First-principles data

Within GFN1-xTB (tight binding), N1 Ti6 (P3̄1m, trigonal) (+1% biaxial strain in the (0001) plane) (remark: without LO-TO splitting) is found to have a highest zone-center phonon frequency of 324 cm-1.

D022 VNi3 (I4/mmm) (+1.6% uniaxial strain along [001]) was studied in CHGNet 0.3.0 (machine-learned potential) (remark: without LO-TO splitting), where its highest zone-center phonon frequency equals 191 cm-1.